Simulation summary

Compound, System, Theory, Remark, Longest Ti-C bond length within the adsorbate [Å], C-C bond length within the adsorbate [Å]
Ti(CH3)2Cp2 adsorbed on Si-terminated C54-TiSi2(111) precovered with 3.9 N(CH3)2 per nm², in-plane cell area 1.82 nm², rev-vdW-DF2, the search may have missed a lower arrangement of the layer, 2.43, 1.42